MnCrF₅ (C2/c, monoclinic), point defect V_F⁰, site 8f at 0.02 0.3 0.97, F-rich | r2SCAN+U | formation energy E_f: 5.0 eV